Computed values

Compound & Space group & System & Theory & Remark & Lattice thermal conductivity within one 100 nm grain (a) [W/(m K)] & Lattice thermal conductivity within one 100 nm grain (b) [W/(m K)] & Lattice thermal conductivity within one 100 nm grain (c) [W/(m K)] \\
\hline
magnesium manganese telluride Mg3MnTe4 & Pmn2_1 & at 300 K & r2SCAN+rVV10 & - & 3.9 & 3.9 & 4.2 \\
magnesium cobalt oxide Mg2Co3O8 & P-1 & at 300 K & r2SCAN+U & - & 13 & 14 & 9.1 \\
PdP3O9 & P-1 & at 300 K & r2SCAN meta-GGA & - & 2.9 & 3.1 & 3.6 \\
BaMnS2O8 & R-3 & at 600 K & r2SCAN+U & - & 1.2 & 1.2 & 0.96 \\
zirconium sulfide Zr2S & Pnnm & at 600 K & r2SCAN meta-GGA & metallic, and in good metals electrons carry most of the heat; by PBEsol, their part is 6.1 W/(m K) at 300 K; the lattice part leaves out scattering by electrons, so may be too high & 2.1 & 1.9 & 4.5 \\
germanium disulphide (GeS2) & P4_2/nmc & at 300 K & r2SCAN+rVV10 & - & 24 & 24 & 0.71 \\
zinc gold fluoride ZnAuF6 & P2_1/c & at 300 K & r2SCAN meta-GGA & - & 2.8 & 3.2 & 2.8 \\
neodymium erbium sulfide NdEr3S6 & P2_1/m & at 600 K & r2SCAN meta-GGA & - & 1.1 & 1.9 & 1.4 \\
aluminum germanide Al6Ge5 & R-3c & at 300 K & r2SCAN meta-GGA & - & 2.7 & 2.7 & 3.0 \\
KLi6TaO6 & R-3m & at 300 K & r2SCAN meta-GGA & - & 5.2 & 5.2 & 6.0 \\
barium gadolinium silver sulfide BaGdAgS3 & Cmcm & at 300 K & r2SCAN+rVV10 & - & 2.3 & 1.0 & 1.4 \\
barium gallium tantalum oxide Ba4GaTaO8 & Cmmm & at 600 K & r2SCAN meta-GGA & - & 2.2 & 1.5 & 2.1 \\
Bi2EuO4Br & P4/mmm & at 600 K & r2SCAN meta-GGA & - & 4.0 & 4.0 & 0.62 \\
strontium palladium oxide Sr2Pd3O8 & C2/m & at 600 K & r2SCAN meta-GGA & - & 3.0 & 4.7 & 4.8 \\
mercury molybdenum oxide Hg2Mo2O7 & P-1 & at 600 K & r2SCAN meta-GGA & - & 1.6 & 1.2 & 1.5 \\
NiFe2P3O12 & R-3c & at 300 K & r2SCAN+U & metallic, and in good metals electrons carry most of the heat; the lattice part leaves out scattering by electrons, so may be too high & 1.9 & 1.9 & 1.9 \\